GeSi3 (space group P3m1), (11-20) surface, 15.6 Å film, hydrogen-capped by MACE-MPA-0 (machine-learned potential) → surface energy relative to the bulk and H2 molecules 0.081 J/m²
ordered YSc0.5In0.5N2 (010) (space group C2/m), film thickness 5.0 Å by GGA-PBE → electron affinity 2.8 eV
rock-salt TiN (space group Fm-3m), (001) surface, 8.5 Å film by PBE+rVV10L → density of states within about 0.2 eV of the Fermi level 0.576 states/eV per atom
Li5NCl2 (space group R-3m), Si substituting for N, 1 in every 4 substituted by SCAN (remark: doubtful: the moment doesn't fit the electron count, so bands are partly filled on this k-mesh) → net spin moment of the cell 0.778 μB, largest spin moment on one atom 0.166 μB
Ce2LaO3 (space group P-3m1), neutral native La interstitial, 24-site supercell, all Δμ = 0 relative to the elemental phases by r2SCAN+D3(BJ)-ATM (remark: doubtful: it includes the strain energy of another functional's geometry) → formation energy 9.4 eV
K2HgO2 (110) (space group I4/mmm), film thickness 8.3 Å by DFT-LDA → ionization energy 4.5 eV
ordered In0.4Ga0.2Al0.4P (11-20) (space group R3m), film thickness 6.0 Å by r2SCAN+SOC (remark: doubtful: it includes the strain energy of another functional's geometry) → surface energy 0.9 J/m²
Sc9B3InSn2 (space group P-3m1) by TPSS (remark: doubtful: it includes the strain energy of another functional's geometry) → energy of mixing from Sc3BIn and Sc3BSn in the Pm-3m structure -5.362 meV/atom
bismuth phosphide (11-20) (space group R3m), film thickness 10.2 Å by SCAN (remark: doubtful: it includes the strain energy of another functional's geometry) → surface energy 0.5 J/m²
Ti3AlN4 (space group P3m1), neutral N vacancy (site 3 of 4), 32-atom cell, from the pure elements by GGA-PBE (remark: doubtful: it includes the strain energy of another functional's geometry) → formation energy 4.0 eV
BaAgAs (11-20) (space group P63/mmc), film thickness 4.6 Å by HSE06+D3(BJ) → calculated smallest direct gap 1.332 eV
MgZnO2 (space group P3m1), (11-20) surface, 9.9 Å film by PBE+U (remark: doubtful: it includes the strain energy of another functional's geometry) → surface energy 1.1 J/m²
HfSiO4 (space group I41/amd), (110) surface, 7.0 Å film by DFT-LDA → electron affinity 4.1 eV
ordered CdSnAs0.5P1.5 (space group C2), Al substituting for Cd, 1 in every 8 substituted by r2SCAN meta-GGA (remark: doubtful) → substitution energy 0.0 eV
Ge3Si3N8 (space group P-6), neutral Ge vacancy, 28-atom cell, from the pure elements by MS2 (remark: doubtful: it includes the strain energy of another functional's geometry) → formation energy 8.2 eV
ε-FeSi-type nickel monosilicide by AM05 → density of states within about 0.2 eV of the Fermi level 0.331 states/eV per atom
chalcopyrite zinc germanium phosphide (space group I-42d), neutral Zn-site vacancy, 32-site supercell, all Δμ = 0 relative to the elemental phases by GGA-PBEsol (remark: doubtful) → formation energy 2.9 eV
1T-hafnium diselenide (space group P-3m1), two-dimensional (2D) nanosheet, 3L by DFT-LDA → ionization energy 5.6 eV
Al2B2N3P (space group Cm), (010) surface, 4.0 Å film by GGA-PBE → surface energy 1.2 J/m²
TaSnSe4 (space group P2/m), two-dimensional (2D) nanosheet, 2L by PBE+D3(BJ) → mean distance to the nearest neighbour 2.609 Å, height between the outermost atoms 9.105 Å, mean spacing of the layers 5.939 Å
gallium arsenide, (110) thin film, ca. 10 Å thick by HSE06@PBE → calculated band gap 1.4 eV
cobalt, (110) thin film, thickness of about 9 Å, with substitution of the outermost Co by Fe by GGA-PBEsol → magnetic moment 2.0 μB per atom
iridium oxide (space group P42/mnm), F substituting for O, 1 in every 16 substituted by revPBE → density of states within about 0.4 eV of the Fermi level 0.488 states/eV per atom
CdI2-type H2ZnO2, two-dimensional (2D) nanosheet, 2L by HSE06@PBE → calculated band gap 4.2 eV
Ti2HfCN2 (space group P3m1), Nb substituting for Ti (next to 6 N), 25% Nb doping, +1% biaxial strain in the (0001) plane by r2SCAN meta-GGA → density of states within about 0.4 eV of the Fermi level 0.338 states/eV per atom
PdNiSi2 (space group P21), (001) surface, 13.9 Å film by GGA-PBE → calculated band gap 0.0 eV
ScVSi2 (space group Pmn21), (100) surface, 3.6 Å film by GGA-PBE → surface energy 1.7 J/m²
Ag2CuAl2 (space group Immm) by r2SCAN meta-GGA → density of states within about 0.2 eV of the Fermi level 0.285 states/eV per atom
α-arsenic, substitutional Bi, 1 in every 32 substituted by PBE+D3(BJ) (remark: doubtful: it includes the strain energy of another functional's geometry) → substitution energy 0.4 eV
Ga3As2Sb (010) (space group Imm2), film thickness 18.5 Å by HSE06@PBE → calculated smallest direct gap 1.071 eV
ordered Ta0.5Nb0.5C (11-20) (space group P-6m2), film thickness 7.6 Å by GGA-PBE → surface energy 2.5 J/m²
LuTiB4 (space group Immm) by MACE-MPA-0 (machine-learned potential) → bulk modulus 242 GPa